hafnium on the gallium site near the interface of a-HfO2 on a-InGaZnO4, 2.2 Å from interface 1 in a-InGaZnO4, coordinated by 5 O / DFT-r2SCAN (remark: one site in one model; shallow levels aren't counted) / stable charge across the gap of amorphous InGaZnO4: 1 e